Relaxed structures from a DFT study of a Si vacancy near the interface of Si2N2O on Si(001)

They can include metastable forms and reference structures, such as a clean host or a free molecule. Learned potentials proposed many of the starting structures, and made any amorphous part.

A periodic cell (H8N50O25Si160, charge -4), relaxed in r2SCAN:
243
Lattice="11.5491 0 0 0 11.5491 0 -0.0578 0.2343 28.0609" pbc="T T T"
O 7.341 7.481 0.11
N 11.333 0.188 0.177
N 3.522 3.275 0.341
Si 6.535 11.473 0.694
Si 9.461 3.884 0.777
Si 1.399 0.241 0.911
Si 5.104 3.688 0.916
Si 5.882 7.624 0.897
Si 9.704 0.013 1.01
Si 1.371 7.574 1.083
Si 2.121 3.982 1.186
Si 10.522 7.546 1.289
Si 5.827 1.81 2.107
Si 5.96 9.643 2.118
Si 1.882 9.72 2.065
Si 9.55 2.001 2.232
Si 5.57 5.702 2.188
Si 9.779 9.585 2.271
Si 1.662 2.022 2.394
Si 9.773 5.562 2.422
Si 1.761 5.75 2.625
Si 7.64 5.78 3.441
Si 3.891 9.752 3.387
Si 3.803 1.937 3.478
Si 7.645 2 3.578
Si 7.799 9.613 3.574
Si 11.362 2.255 3.725
Si 3.809 5.902 3.675
Si 0.094 9.778 3.664
Si 11.471 4.586 4.348
Si 0.024 7.674 4.807
Si 7.713 0.046 4.897
Si 3.834 0.062 4.873
Si 11.525 0.219 4.939
Si 3.834 3.895 4.886
Si 7.664 3.944 4.909
Si 7.711 7.692 4.907
Si 3.862 7.883 4.906
Si 1.768 4.036 6.035
Si 9.713 4.084 6.07
Si 5.769 0.08 6.237
Si 5.743 3.934 6.249
Si 9.681 7.811 6.235
Si 1.893 7.86 6.234
Si 9.615 0.12 6.293
Si 1.914 0.15 6.264
Si 5.78 7.814 6.272
Si 1.9 2.149 7.517
Si 9.641 2.147 7.504
Si 1.94 5.87 7.521
Si 5.772 2.025 7.602
Si 5.743 5.86 7.611
Si 9.611 5.879 7.588
Si 5.773 9.739 7.636
Si 9.598 9.729 7.626
Si 1.914 9.765 7.615
Si -0.007 2.07 8.915
Si 3.816 2.08 8.924
Si 7.724 2.076 8.926
Si 0.018 5.854 8.912
Si 3.807 5.854 8.958
Si 7.686 5.868 8.961
Si -0.007 9.744 8.978
Si 3.834 9.767 8.99
Si 7.686 9.768 9.007
Si -0.006 0.16 10.304
Si 3.838 0.184 10.321
Si 7.693 0.179 10.345
Si 0.008 3.958 10.343
Si 0.013 7.766 10.279
Si 3.826 7.793 10.291
Si 7.665 7.801 10.308
Si 3.823 3.945 10.371
Si 7.682 3.948 10.365
Si 9.627 7.765 11.606
Si 9.632 0.149 11.681
Si 1.917 0.211 11.683
Si 5.75 0.181 11.706
Si 5.747 3.917 11.738
Si 9.63 3.93 11.719
Si 1.922 7.796 11.663
Si 5.732 7.763 11.661
Si 1.901 3.936 11.768
Si 5.709 9.723 12.941
Si 9.633 9.697 12.916
Si 1.912 9.786 12.923
Si 9.594 5.89 13.03
Si 9.669 2.02 13.139
Si 5.756 5.849 13.074
Si 1.94 5.901 13.084
Si 1.898 2.037 13.229
Si 5.732 2.047 13.21
Si 7.672 9.583 14.189
Si 3.788 9.732 14.317
Si 0.008 9.846 14.263
Si 7.688 5.809 14.443
Si 11.515 6.007 14.373
Si 7.741 1.975 14.5
Si 3.866 5.833 14.494
Si 3.801 2.017 14.692
Si -0.023 2.06 14.676
Si 7.663 11.413 15.58
Si 3.791 7.836 15.706
Si 7.604 7.781 15.711
Si -0.013 8.013 15.652
Si 0.02 4.197 15.836
Si 7.825 3.919 15.882
Si 3.8 11.477 15.897
Si 11.447 11.511 15.932
Si 3.819 4.032 16.07
Si 9.565 8.241 16.893
Si 5.849 10.704 16.869
Si 1.862 7.879 17.069
Si 5.659 8.201 17.053
Si 9.369 11.134 17.146
Si 5.902 3.672 17.203
Si 1.833 11.118 17.247
Si 9.743 4.454 17.288
Si 1.815 4.662 17.306
O 9.293 1.015 18.01
N 1.694 6.319 18.04
N 1.912 9.457 17.995
N 9.097 9.611 18.057
N 6.087 2.194 18.267
H 10.052 3.392 18.274
O 5.321 7.267 18.428
O 1.523 3.523 18.493
Si 9.78 6.604 18.451
N 1.932 0.661 18.619
N 6.307 4.693 18.628
Si 6.153 0.491 18.712
N 8.268 7.167 19.095
Si 1.735 2.216 19.413
Si 5.504 5.981 19.418
Si 8.846 1.457 19.487
Si 6.639 3.264 19.5
Si 8.303 8.863 19.475
N 4.854 11.213 19.611
Si 3.312 0.343 19.723
Si 1.121 6.558 19.687
N 11.026 7.05 19.661
Si 1.663 9.457 19.694
N 7.496 0.474 19.879
H 7.929 6.683 19.92
N 3.374 2.053 19.981
N 8.237 3.013 19.974
N 4.114 5.142 20.016
O 6.818 9.384 19.965
O 0.087 9.659 20.059
N 2.109 7.915 20.361
O 10.118 1.17 20.454
N 2.524 10.627 20.632
Si 4.122 3.416 20.673
Si 10.851 8.399 20.738
O 5.714 3.122 20.849
N 1.344 5.313 20.793
O 6.265 6.483 20.836
Si 5.505 10.016 20.757
N 0.805 2.494 20.933
N 9.231 8.795 20.95
Si 3 5.475 21.259
N 4.72 8.597 21.458
Si 7.487 0.336 21.595
Si 10.845 2.072 21.595
Si 8.422 3.26 21.687
O 10.034 3.497 21.79
Si 1.346 3.896 21.797
Si 3.067 8.131 21.835
N 3.063 3.879 21.89
N 6.016 11.144 21.996
H 7.684 4.434 22.13
Si 5.903 7.451 22.119
O -0.028 8.183 22.21
Si 2.409 10.771 22.309
N 8.705 10.977 22.345
N 8.028 1.769 22.497
N 3.048 6.581 22.539
Si 8.684 9.293 22.49
N 7.172 8.463 22.762
O 3.599 11.723 22.752
O 1.066 11.437 22.85
N 2.574 9.251 23.027
Si 5.124 0.33 23.233
N 10.74 1.426 23.216
Si 9.128 0.715 23.423
N 5.135 2.043 23.389
N 0.792 4.244 23.426
H 6.012 2.541 23.466
N 5.372 6.386 23.479
H 6.836 8.733 23.687
Si 11.085 8.052 23.771
Si 0.799 1.097 23.906
O 7.937 6.044 23.87
N 10.516 6.478 23.946
N 9.729 9.119 23.922
N 2.167 2.148 23.977
Si 3.762 5.98 24.025
Si 3.833 2.604 24.323
Si 11.299 5.071 24.413
N 3.471 4.323 24.475
Si 6.517 5.949 24.623
Si 1.852 3.714 24.74
Si 2.15 9.332 24.69
Si 9.197 5.92 24.836
N 5.411 11.345 24.817
N 0.854 8.169 24.887
H 1.692 10.661 24.947
N 8.518 11.562 24.913
N 9.86 4.333 25.018
H 5.285 10.386 25.111
O 6.531 4.44 25.206
Si 9.2 10.029 25.295
N 3.203 6.807 25.431
O 0.543 0.697 25.453
N 0.738 5.428 25.824
O 6.438 7.09 25.785
O 3.356 9.303 25.834
Si 1.504 6.928 25.921
N 4.106 2.039 25.967
Si 5.409 0.955 26.086
N 6.851 1.937 26.14
O 8.071 9.173 26.105
O 8.917 6.684 26.238
N 9.791 1.731 26.333
O 10.411 10.472 26.286
Si 8.252 0.974 26.396
N 1.611 3.173 26.378
Si 9.75 3.43 26.472
Si 10.972 0.466 26.571
Si 6.865 3.608 26.599
Si 7.696 7.691 26.628
Si 3.497 7.931 26.73
Si 2.932 2.372 27.175
Si 0.801 4.367 27.322
N 8.351 3.876 27.35
N 1.956 7.552 27.477
O 5.445 11.633 27.462
O 5.764 4.238 27.554
N 10.76 4.014 27.706
O 4.712 8.038 27.742
O 2.413 0.933 27.785
H 10.018 7.723 27.934
N 8.136 0.255 28

A periodic cell (H8N50O25Si160, charge -1, net moment 1 μB), relaxed in r2SCAN:
243
Lattice="11.5491 0 0 0 11.5491 0 -0.0578 0.2343 28.0609" pbc="T T T"
N 8.203 0.138 -0.003
O 7.35 7.49 0.112
N 11.296 0.292 0.209
N 3.475 3.407 0.392
Si 6.532 11.519 0.696
Si 9.475 3.911 0.761
Si 5.089 3.734 0.937
Si 5.888 7.651 0.88
Si 1.352 7.824 0.931
Si 1.296 0.443 1.025
Si 10.467 7.857 1.03
Si 9.696 0.212 1.07
Si 2.046 4.072 1.183
Si 5.783 1.818 2.091
Si 9.613 5.892 2.082
Si 5.963 9.665 2.108
Si 1.882 9.878 2.072
Si 5.584 5.73 2.195
Si 9.757 9.742 2.276
Si 9.65 2.185 2.42
Si 1.906 6.028 2.397
Si 1.516 2.246 2.608
Si 7.64 5.809 3.444
Si 3.897 9.771 3.385
Si 3.771 1.929 3.46
Si 7.617 1.989 3.54
Si 11.452 5.797 3.615
Si 7.786 9.625 3.579
Si 0.087 9.895 3.644
Si 3.825 5.913 3.701
Si 11.456 2.664 4.345
Si 7.706 0.047 4.896
Si 3.826 0.06 4.879
Si 3.831 3.851 4.872
Si 7.662 3.906 4.862
Si 7.69 7.696 4.9
Si -0.01 7.825 4.887
Si 3.868 7.891 4.903
Si -0.006 0.286 5.035
Si 1.767 3.709 6.006
Si 9.719 3.745 5.983
Si 5.764 0.056 6.237
Si 5.752 3.917 6.224
Si 1.919 7.731 6.245
Si 9.627 7.708 6.262
Si 5.775 7.787 6.281
Si 1.941 11.584 6.312
Si 9.598 11.57 6.314
Si 1.897 5.664 7.439
Si 9.694 5.672 7.47
Si 1.965 1.989 7.607
Si 5.777 1.996 7.593
Si 9.607 1.986 7.59
Si 5.751 5.812 7.601
Si 1.914 9.64 7.635
Si 9.595 9.634 7.649
Si 5.774 9.709 7.639
Si 0.006 1.97 8.935
Si 0.032 5.734 8.888
Si 3.787 5.749 8.906
Si 7.736 5.749 8.889
Si 3.864 1.995 8.974
Si 7.692 1.991 8.965
Si -0.007 9.654 8.992
Si 3.842 9.677 8.997
Si 7.68 9.69 9.018
Si 3.851 0.093 10.34
Si 0.01 3.862 10.347
Si 0.016 7.66 10.254
Si 3.824 7.685 10.261
Si 7.695 7.689 10.263
Si -0.003 11.619 10.322
Si 7.687 0.095 10.365
Si 3.83 3.882 10.379
Si 7.688 3.879 10.364
Si 1.926 7.717 11.644
Si 5.748 7.658 11.62
Si 9.635 7.687 11.589
Si 1.924 0.135 11.694
Si 5.754 3.863 11.748
Si 9.633 3.867 11.726
Si 5.751 11.643 11.736
Si 9.633 11.628 11.697
Si 1.904 3.872 11.778
Si 5.72 9.62 12.923
Si 9.641 9.62 12.909
Si 1.914 9.704 12.916
Si 9.591 5.831 13.031
Si 1.931 5.844 13.086
Si 5.764 5.788 13.084
Si 1.9 1.973 13.233
Si 5.737 1.986 13.217
Si 9.669 1.958 13.151
Si 7.681 9.508 14.173
Si 3.793 9.663 14.295
Si 0.011 9.799 14.256
Si 7.692 5.754 14.447
Si 11.505 5.973 14.371
Si 7.744 1.918 14.505
Si 3.863 5.782 14.483
Si -0.021 2.023 14.67
Si 3.804 1.967 14.679
Si 7.668 11.339 15.567
Si 7.609 7.726 15.718
Si 3.784 7.785 15.702
Si -0.016 7.979 15.657
Si 0.008 4.176 15.839
Si 7.826 3.869 15.892
Si 3.81 11.415 15.875
Si 11.446 11.475 15.922
Si 3.814 3.987 16.07
Si 9.56 8.206 16.906
Si 5.857 10.678 16.883
Si 5.657 8.158 17.049
Si 1.861 7.859 17.075
Si 5.901 3.661 17.221
Si 1.838 11.099 17.243
Si 9.37 11.105 17.157
Si 9.743 4.408 17.314
Si 1.803 4.638 17.322
O 9.286 0.989 18.003
N 1.692 6.299 18.032
N 1.914 9.441 17.977
N 9.102 9.579 18.05
N 6.087 2.184 18.261
H 10.082 3.337 18.277
O 5.324 7.257 18.428
O 1.494 3.508 18.496
Si 9.773 6.575 18.47
N 1.945 0.664 18.587
N 6.303 4.684 18.627
Si 6.16 0.484 18.72
N 8.265 7.15 19.105
Si 1.728 2.206 19.422
Si 5.503 5.973 19.428
Si 8.853 1.449 19.487
Si 6.64 3.253 19.506
Si 8.301 8.847 19.485
N 4.858 11.207 19.601
Si 3.318 0.344 19.708
Si 1.119 6.553 19.688
N 11.022 7.044 19.654
Si 1.657 9.454 19.681
N 7.499 0.472 19.881
H 7.922 6.671 19.933
O 6.816 9.384 19.94
N 3.371 2.052 19.971
N 8.242 3.009 19.967
N 4.11 5.136 20.013
O 0.077 9.654 20.019
N 2.107 7.913 20.346
O 10.126 1.164 20.45
N 2.508 10.638 20.604
Si 4.116 3.41 20.677
Si 10.847 8.406 20.728
O 5.709 3.11 20.847
N 1.34 5.313 20.794
O 6.267 6.476 20.838
Si 5.512 10.014 20.757
N 0.808 2.487 20.945
N 9.229 8.8 20.953
Si 2.998 5.473 21.26
N 4.726 8.593 21.44
Si 7.487 0.344 21.602
Si 10.846 2.062 21.602
Si 8.432 3.268 21.683
O 10.044 3.493 21.787
Si 1.337 3.902 21.802
Si 3.073 8.135 21.818
N 3.055 3.877 21.891
N 6.016 11.148 21.996
H 7.696 4.449 22.114
Si 5.906 7.454 22.117
O -0.025 8.219 22.197
Si 2.41 10.793 22.28
N 8.704 10.989 22.356
N 8.03 1.781 22.496
N 3.048 6.587 22.532
Si 8.683 9.305 22.497
O 3.6 0.209 22.697
N 7.166 8.483 22.753
O 1.067 11.435 22.859
N 2.593 9.275 22.991
Si 5.114 0.342 23.226
N 10.743 1.427 23.23
Si 9.123 0.729 23.433
N 5.149 2.052 23.415
H 6.03 2.546 23.475
N 0.798 4.272 23.451
N 5.373 6.396 23.479
H 6.79 8.806 23.647
Si 11.095 8.094 23.76
Si 0.8 1.088 23.922
O 7.939 6.072 23.872
N 10.527 6.517 23.939
N 9.73 9.146 23.935
N 2.184 2.133 23.988
Si 3.765 5.983 24.015
Si 3.856 2.61 24.348
Si 11.311 5.121 24.439
N 3.483 4.322 24.466
Si 6.521 5.976 24.626
Si 1.873 3.689 24.696
Si 2.197 9.377 24.651
Si 9.204 5.962 24.83
N 5.369 11.369 24.821
N 0.876 8.24 24.855
N 8.502 11.585 24.928
N 9.864 4.374 25.026
H 1.796 10.718 24.952
H 5.208 10.418 25.124
O 6.538 4.474 25.231
Si 9.199 10.059 25.306
N 3.197 6.801 25.428
O 0.557 0.721 25.487
O 3.457 9.311 25.742
O 6.435 7.123 25.785
N 0.654 5.56 25.891
Si 1.5 7.008 25.898
N 4.089 2.069 26.022
Si 5.396 0.975 26.094
O 8.064 9.211 26.122
N 6.837 1.965 26.152
O 8.919 6.713 26.244
N 9.783 1.767 26.32
O 10.399 10.518 26.313
Si 8.246 1.013 26.401
N 1.612 3.269 26.362
Si 9.742 3.461 26.464
Si 10.961 0.507 26.585
Si 6.856 3.633 26.614
Si 7.697 7.722 26.62
Si 3.542 7.965 26.67
Si 2.917 2.487 27.207
Si 0.772 4.449 27.29
N 8.347 3.897 27.377
N 1.977 7.711 27.409
O 5.465 11.627 27.457
O 5.745 4.245 27.572
N 10.763 4.006 27.712
O 4.714 8.041 27.739
H 10.001 8.236 27.676
O 2.356 1.136 27.957

A periodic cell (H8N50O25Si160, charge +1, net moment 1 μB), relaxed in r2SCAN:
243
Lattice="11.5491 0 0 0 11.5491 0 -0.0578 0.2343 28.0609" pbc="T T T"
O 7.381 7.51 0.105
N 11.284 0.243 0.21
N 3.466 3.379 0.422
Si 6.515 11.471 0.675
Si 9.51 3.864 0.778
Si 5.085 3.708 0.946
Si 5.92 7.627 0.866
Si 9.674 0.053 1.012
Si 1.284 0.416 1.014
Si 1.407 7.793 0.951
Si 2.049 4.08 1.189
Si 10.552 7.658 1.163
Si 5.711 1.773 2.093
Si 5.957 9.636 2.106
Si 1.895 9.858 2.071
Si 5.714 5.701 2.179
Si 9.748 9.602 2.246
Si 9.467 2.016 2.308
Si 9.851 5.683 2.349
Si 2.044 6.032 2.416
Si 1.465 2.245 2.595
Si 3.903 9.795 3.383
Si 3.709 1.959 3.489
Si 7.744 5.739 3.488
Si 7.516 1.919 3.564
Si 7.782 9.567 3.567
Si 0.081 9.753 3.608
Si 3.975 5.97 3.674
Si 0.289 5.616 3.933
Si 11.088 2.255 4.036
Si 3.855 3.936 4.84
Si 3.801 0.081 4.886
Si 7.661 3.837 4.883
Si 7.727 7.655 4.914
Si 3.915 7.933 4.914
Si 7.672 11.527 4.906
Si 11.459 0.099 5.004
Si 0.063 7.772 4.957
Si 1.779 4.182 5.948
Si 9.741 3.601 5.973
Si 5.734 11.6 6.248
Si 1.883 0.146 6.265
Si 5.749 3.916 6.255
Si 9.659 7.664 6.272
Si 5.813 7.8 6.293
Si 1.987 7.888 6.293
Si 9.549 11.491 6.336
Si 1.812 2.188 7.442
Si 9.732 5.613 7.448
Si 9.573 1.911 7.611
Si 5.735 1.997 7.598
Si 5.778 5.829 7.611
Si 1.971 5.894 7.556
Si 9.59 9.578 7.68
Si 5.775 9.718 7.659
Si 1.917 9.791 7.661
Si 11.523 2.01 8.925
Si 3.756 2.092 8.877
Si 7.768 5.735 8.884
Si 0.038 5.773 8.906
Si 7.65 1.992 8.971
Si 3.856 5.817 8.97
Si -0.008 9.686 9.004
Si 3.842 9.743 9.01
Si 7.676 9.69 9.038
Si -0.002 0.105 10.319
Si 3.809 0.183 10.297
Si 0.008 7.696 10.271
Si 7.699 7.686 10.266
Si 3.829 7.759 10.292
Si 7.68 0.102 10.371
Si 0.005 3.893 10.352
Si 3.815 3.913 10.374
Si 7.684 3.882 10.368
Si 5.757 7.689 11.632
Si 9.63 7.718 11.602
Si 9.631 0.118 11.694
Si 1.916 0.164 11.693
Si 5.721 0.15 11.707
Si 5.744 3.877 11.742
Si 9.627 3.892 11.729
Si 1.92 7.739 11.654
Si 1.897 3.894 11.781
Si 1.909 9.731 12.912
Si 5.709 9.668 12.906
Si 9.637 9.656 12.908
Si 9.583 5.854 13.033
Si 5.75 5.807 13.078
Si 1.925 5.862 13.089
Si 1.897 1.995 13.234
Si 5.732 2.01 13.218
Si 9.668 1.986 13.155
Si 7.672 9.553 14.164
Si 3.788 9.682 14.29
Si 0.01 9.825 14.257
Si 7.68 5.775 14.441
Si 11.5 5.991 14.372
Si 7.739 1.944 14.506
Si 3.856 5.796 14.485
Si -0.022 2.043 14.673
Si 3.799 1.984 14.68
Si 7.661 11.37 15.571
Si 3.78 7.801 15.695
Si 7.598 7.754 15.701
Si -0.021 7.999 15.652
Si 0.006 4.192 15.837
Si 7.82 3.894 15.889
Si 3.805 11.43 15.873
Si 11.443 11.496 15.921
Si 3.812 4 16.069
Si 9.553 8.225 16.895
Si 5.849 10.691 16.883
Si 5.65 8.172 17.048
Si 1.857 7.87 17.077
Si 5.898 3.671 17.226
Si 1.832 11.108 17.249
Si 9.367 11.121 17.159
Si 9.738 4.425 17.308
Si 1.802 4.65 17.325
O 9.287 1.005 17.999
N 1.693 6.311 18.026
N 1.909 9.449 17.975
N 9.098 9.592 18.04
N 6.089 2.194 18.257
H 10.075 3.35 18.265
O 5.322 7.264 18.418
O 1.494 3.514 18.489
Si 9.773 6.588 18.461
N 1.942 0.669 18.589
N 6.304 4.693 18.624
Si 6.158 0.496 18.723
N 8.263 7.161 19.085
Si 1.728 2.214 19.421
Si 5.501 5.981 19.426
Si 8.854 1.459 19.487
Si 6.642 3.263 19.507
Si 8.299 8.854 19.48
N 11.023 7.05 19.642
N 4.858 11.212 19.598
Si 3.318 0.349 19.711
Si 1.12 6.56 19.689
Si 1.657 9.46 19.686
N 7.5 0.479 19.875
H 7.917 6.677 19.91
O 6.814 9.39 19.928
N 3.372 2.058 19.966
N 8.245 3.019 19.965
N 4.108 5.142 20.009
O 0.076 9.657 20.02
N 2.109 7.917 20.345
O 10.128 1.17 20.447
N 2.51 10.642 20.608
Si 4.116 3.415 20.674
Si 10.847 8.407 20.724
O 5.71 3.115 20.847
N 1.339 5.318 20.792
O 6.271 6.481 20.832
Si 5.511 10.014 20.752
N 0.81 2.493 20.944
N 9.228 8.796 20.945
Si 2.999 5.477 21.258
N 4.728 8.592 21.438
Si 7.489 0.344 21.596
Si 10.848 2.067 21.599
Si 8.434 3.273 21.683
O 10.047 3.497 21.792
Si 1.338 3.907 21.8
Si 3.076 8.135 21.82
N 3.056 3.881 21.89
N 6.019 11.146 21.991
H 7.694 4.449 22.119
Si 5.908 7.452 22.115
O -0.022 8.206 22.191
Si 2.416 10.79 22.286
N 8.708 10.985 22.347
N 8.034 1.779 22.491
N 3.048 6.587 22.534
Si 8.684 9.302 22.489
O 3.604 0.207 22.705
N 7.166 8.484 22.75
O 1.069 11.423 22.869
N 2.6 9.272 22.999
Si 5.121 0.335 23.223
N 10.748 1.427 23.227
Si 9.13 0.726 23.417
N 5.162 2.044 23.425
H 6.038 2.548 23.455
N 0.804 4.27 23.46
N 5.376 6.386 23.48
H 6.773 8.841 23.624
Si 11.101 8.085 23.755
Si 0.802 1.084 23.918
O 7.939 6.065 23.869
N 10.531 6.506 23.941
N 9.737 9.139 23.925
N 2.19 2.124 23.994
Si 3.767 5.975 24.01
Si 3.862 2.603 24.344
Si 11.311 5.112 24.447
N 3.491 4.314 24.468
Si 6.523 5.971 24.627
Si 1.883 3.68 24.692
Si 2.206 9.371 24.658
Si 9.204 5.956 24.824
N 5.378 11.36 24.821
N 0.88 8.236 24.861
N 8.515 11.579 24.917
N 9.863 4.367 25.044
H 1.815 10.715 24.97
H 5.206 10.41 25.124
O 6.561 4.475 25.257
Si 9.206 10.048 25.29
N 3.194 6.782 25.432
O 0.554 0.724 25.488
O 6.43 7.12 25.788
O 3.465 9.291 25.759
N 0.636 5.565 25.911
Si 1.498 7.003 25.901
N 4.089 2.061 26.027
Si 5.392 0.965 26.09
O 8.074 9.21 26.116
N 6.839 1.953 26.177
O 8.918 6.711 26.235
N 9.772 1.753 26.348
O 10.396 10.501 26.319
Si 8.241 0.987 26.383
N 1.622 3.275 26.369
Si 9.742 3.45 26.475
Si 10.957 0.492 26.573
Si 6.865 3.624 26.631
Si 7.7 7.723 26.602
Si 3.554 7.937 26.67
Si 2.914 2.474 27.204
Si 0.776 4.453 27.287
N 8.355 3.896 27.418
N 1.988 7.685 27.424
O 5.436 11.609 27.455
O 5.736 4.212 27.584
N 10.78 3.969 27.729
H 10.037 7.775 27.825
O 4.716 7.989 27.758
N 8.123 0.294 28.031
O 2.342 1.125 27.96

A periodic cell (H8N50O25Si160, charge +3, net moment 1 μB), relaxed in r2SCAN:
243
Lattice="11.5491 0 0 0 11.5491 0 -0.0578 0.2343 28.0609" pbc="T T T"
O 7.354 7.475 0.112
N 11.28 0.269 0.2
N 3.457 3.383 0.39
Si 9.455 3.908 0.697
Si 6.513 11.492 0.667
Si 5.069 3.717 0.924
Si 5.891 7.637 0.861
Si 1.387 7.84 0.911
Si 9.673 0.138 1.004
Si 1.282 0.433 0.989
Si 2.036 4.079 1.14
Si 10.495 7.831 1.054
Si 5.735 1.801 2.083
Si 9.549 5.857 2.076
Si 5.958 9.65 2.092
Si 1.897 9.886 2.069
Si 5.593 5.716 2.18
Si 9.491 2.114 2.306
Si 9.732 9.707 2.263
Si 2.009 6.028 2.362
Si 1.512 2.26 2.568
Si 11.482 6.02 3.416
Si 3.909 9.787 3.377
Si 3.74 1.927 3.482
Si 7.621 5.799 3.468
Si 7.545 1.955 3.561
Si 7.768 9.607 3.571
Si 0.081 9.848 3.599
Si 3.875 5.958 3.719
Si 11.165 2.342 4.009
Si 3.919 3.882 4.84
Si 3.83 0.062 4.892
Si 7.719 3.883 4.854
Si 7.693 7.693 4.91
Si -0.006 7.844 4.93
Si 3.902 7.932 4.917
Si 7.691 11.565 4.906
Si 11.488 0.178 5.029
Si 9.799 3.702 5.992
Si 1.958 7.811 6.249
Si 1.925 0.059 6.279
Si 5.828 3.919 6.276
Si 9.62 7.701 6.276
Si 5.795 7.804 6.304
Si 9.569 11.532 6.334
Si 5.762 11.597 6.254
Si 2.237 3.886 6.438
Si 9.738 5.67 7.478
Si 5.798 1.986 7.61
Si 9.637 1.953 7.6
Si 5.789 5.833 7.623
Si 1.954 5.865 7.606
Si 1.932 1.948 7.669
Si 9.595 9.614 7.682
Si 1.907 9.697 7.659
Si 5.783 9.717 7.668
Si 7.774 5.743 8.909
Si -0.011 1.979 8.997
Si 3.9 2.016 9.005
Si 7.715 1.998 8.98
Si 0.03 5.756 8.954
Si 3.886 5.79 9.008
Si -0.008 9.665 9.016
Si 3.848 9.703 9.01
Si 7.685 9.69 9.045
Si 0.018 7.688 10.297
Si 3.845 7.744 10.321
Si 7.714 7.692 10.285
Si 3.856 0.099 10.366
Si 7.709 0.096 10.383
Si 0.02 3.876 10.391
Si 3.836 3.891 10.419
Si 7.702 3.881 10.384
Si 0.003 11.615 10.358
Si 9.64 7.696 11.624
Si 1.933 0.15 11.717
Si 1.932 7.727 11.673
Si 5.782 7.667 11.656
Si 9.643 11.639 11.73
Si 5.773 0.116 11.754
Si 1.911 3.882 11.812
Si 5.772 3.864 11.773
Si 9.636 3.875 11.754
Si 5.734 9.637 12.948
Si 9.645 9.628 12.935
Si 1.922 9.717 12.927
Si 5.769 5.793 13.106
Si 9.591 5.837 13.054
Si 1.937 5.854 13.108
Si 5.742 1.99 13.241
Si 9.673 1.969 13.174
Si 1.906 1.981 13.254
Si 7.702 9.515 14.211
Si 3.796 9.67 14.307
Si 0.027 9.814 14.273
Si 11.51 5.977 14.386
Si 7.75 1.932 14.529
Si 3.865 5.784 14.5
Si 7.696 5.751 14.467
Si -0.015 2.038 14.689
Si 3.805 1.979 14.699
Si 7.651 11.358 15.581
Si 7.596 7.718 15.739
Si 3.784 7.788 15.705
Si -0.026 7.984 15.66
Si 0.008 4.182 15.849
Si 7.824 3.874 15.913
Si 3.811 11.423 15.876
Si 11.439 11.492 15.919
Si 3.815 3.993 16.081
Si 9.559 8.22 16.907
Si 5.843 10.678 16.9
Si 1.862 7.86 17.086
Si 5.644 8.161 17.069
Si 5.895 3.661 17.24
Si 9.37 11.115 17.179
Si 9.744 4.414 17.326
Si 1.803 4.645 17.337
Si 1.827 11.101 17.259
O 9.286 1.001 18.001
N 1.689 6.307 18.028
N 1.901 9.442 17.968
N 9.092 9.582 18.038
N 6.086 2.188 18.263
H 10.095 3.353 18.293
O 5.312 7.256 18.43
O 1.492 3.507 18.49
Si 9.768 6.574 18.482
N 1.938 0.664 18.584
N 6.303 4.688 18.629
Si 6.156 0.494 18.734
N 8.254 7.153 19.084
Si 1.723 2.207 19.425
Si 5.495 5.971 19.436
Si 8.851 1.455 19.494
Si 6.641 3.258 19.516
Si 8.287 8.844 19.489
N 11.016 7.045 19.647
N 4.852 11.204 19.592
Si 3.315 0.344 19.711
Si 1.114 6.557 19.695
Si 1.646 9.456 19.686
N 7.498 0.472 19.875
H 7.898 6.668 19.905
O 6.803 9.384 19.917
N 3.368 2.051 19.962
N 8.244 3.015 19.968
N 4.102 5.133 20.008
O 0.063 9.653 20
N 2.098 7.915 20.341
O 10.125 1.158 20.447
N 2.501 10.637 20.599
Si 4.112 3.407 20.676
Si 10.839 8.411 20.725
N 1.333 5.309 20.786
O 6.271 6.474 20.834
Si 5.504 10.006 20.751
N 0.804 2.483 20.94
O 5.705 3.109 20.85
N 9.218 8.791 20.947
Si 2.992 5.468 21.258
N 4.719 8.584 21.43
Si 7.483 0.339 21.598
Si 10.842 2.058 21.599
Si 8.433 3.27 21.688
O 10.046 3.49 21.79
Si 1.329 3.899 21.791
Si 3.068 8.13 21.816
N 3.047 3.872 21.888
N 6.011 11.141 21.985
H 7.694 4.448 22.122
Si 5.899 7.45 22.113
O -0.028 8.224 22.19
Si 2.407 10.788 22.277
N 8.7 10.981 22.348
N 8.028 1.775 22.491
N 3.032 6.583 22.53
Si 8.672 9.299 22.493
O 3.595 0.207 22.692
N 7.15 8.49 22.745
O 1.058 11.417 22.857
N 2.595 9.271 22.99
Si 5.11 0.33 23.215
N 10.741 1.421 23.229
Si 9.123 0.721 23.416
N 5.157 2.039 23.416
H 6.032 2.544 23.436
N 0.794 4.269 23.446
N 5.36 6.393 23.474
H 6.739 8.875 23.598
Si 11.091 8.096 23.751
Si 0.796 1.076 23.909
O 7.926 6.075 23.87
N 10.521 6.517 23.93
N 9.72 9.137 23.932
N 2.182 2.119 23.981
Si 3.755 5.973 24.003
Si 3.855 2.604 24.325
Si 11.301 5.119 24.421
N 3.478 4.313 24.46
Si 6.506 5.973 24.617
Si 2.199 9.381 24.645
Si 1.872 3.674 24.67
Si 9.196 5.965 24.818
N 5.361 11.351 24.814
N 0.871 8.248 24.853
N 8.501 11.572 24.919
N 9.854 4.37 25.014
H 1.819 10.726 24.959
H 5.179 10.403 25.116
O 6.524 4.469 25.227
Si 9.189 10.042 25.298
N 3.183 6.779 25.431
O 0.552 0.715 25.481
O 3.458 9.296 25.745
O 6.413 7.109 25.793
N 0.621 5.575 25.894
Si 1.486 7.01 25.881
N 4.082 2.064 26.01
Si 5.379 0.961 26.074
O 8.061 9.204 26.137
N 6.823 1.951 26.158
O 8.909 6.704 26.243
N 9.767 1.753 26.33
N 1.601 3.271 26.35
O 10.381 10.501 26.327
Si 8.23 0.995 26.369
Si 9.735 3.447 26.433
Si 10.949 0.49 26.557
Si 6.837 3.622 26.594
Si 7.683 7.711 26.604
Si 3.546 7.945 26.651
Si 2.904 2.475 27.173
Si 0.754 4.455 27.252
N 8.336 3.889 27.361
N 1.97 7.706 27.407
O 5.432 11.623 27.455
O 5.746 4.234 27.583
N 10.755 3.987 27.703
H 10.044 8.027 27.691
O 4.695 8.013 27.754
O 2.344 1.127 27.943
N 8.121 0.335 28.039
